First-principles data

crystal  space group  case  theory  remark  ⟨dNN⟩ [Å]  slab thickness d between the centres of the outermost atoms [Å]  smallest interatomic separation [Å]
CrIr3  Pm-3m  (111) surface, 4.4 Å film  DFT-PBEsol  -  2.480  2.058  2.480
CaSn2  R-3m, No. 166  (11-20) surface plane, t_film = 4.4 Å  DFT-r2SCAN  -  2.912  2.032  2.785
LaPt2Ge  Pnma, No. 62  (100) surface plane, t_film = 11.4 Å  DFT-r2SCAN  -  2.636  9.876  2.512
V3S4  C2/m, No. 12  (010) surface plane, t_film = 7.9 Å  DFT-r2SCAN  not the ground state; doubtful  2.305  7.545  2.239
Mg2YGa4  C2/c, No. 15  (001) surface plane, t_film = 14.4 Å  DFT-PBEsol  -  2.629  13.61  2.439
ZnSnBi2  I-42d, No. 122  (110) surface plane, t_film = 4.6 Å  DFT-r2SCAN  -  2.759  3.140  2.689
Ba2IrO3  Immm  (010) surface, 8.0 Å film  DFT-r2SCAN  -  2.176  6.149  1.943
CaSc4Ni5  P4/mmm, No. 123  (101) surface plane, t_film = 12.4 Å  DFT-r2SCAN  -  2.617  11.41  2.449
Hf2WTiO8  Immm  (010) surface, 10.0 Å film  DFT-r2SCAN  -  1.946  9.316  1.864
MgPb2SSe2  P3m1, No. 156  (11-20) surface plane, t_film = 8.2 Å  DFT-HSE06  -  2.653  6.745  2.440
PtCu4Ga  P-3m1, No. 164  (11-20) surface plane, t_film = 8.3 Å  DFT-r2SCAN  -  2.496  6.807  2.467
GeSb2Se2Te2  R-3m, No. 166  (10-11) surface plane, t_film = 3.5 Å  DFT-r2SCAN  -  2.765  3.664  2.702